DFT results

Mg3Hg2ZnSe6 (P3m1, #156) by GGA-PBE => lowest optical phonon at the zone centre (negative if imaginary) 17.98 cm⁻¹
2H-AgCoO2 (P6_3/mmc, #194) by GGA-PBE => lowest optical phonon at the zone centre (negative if imaginary) 43.69 cm⁻¹
RuCuAl4 (P4/mmm, #123) by PET-OMAD-S (machine-learned potential) => lowest optical phonon at the zone centre (negative if imaginary) 114.7 cm⁻¹
CdZnSeTe (R3m, #160) by MACE-MPA-0+D3(BJ) (machine-learned potential) => lowest optical phonon at the zone centre (negative if imaginary) 29.04 cm⁻¹